Simulation summary

amorphous InGaZnO4, In atom (with a share of the trapped electrons; neighbours O at 2.10, 2.17 and 2.22 Å; nearest metal Ga at 2.57 Å; 5.11 Å from the defect) at an O vacancy holding one H (charge -1; as H on metal; the missing O was bonded to 1 In, 1 Ga and 2 Zn; nearest metals Zn at 1.9 Å, Zn at 2.1 Å, In at 2.7 Å, Ga at 2.7 Å and Zn at 3.1 Å) by HSE06 on r2SCAN geometries (remark: such values missed their lab check, which had only other elements; a learned potential made the glass; metals trap two of the electrons, and in HSE06 such forms are almost never as stable as charge +1) -> indium-115 quadrupolar coupling C_Q -363 MHz, ηQ 0.61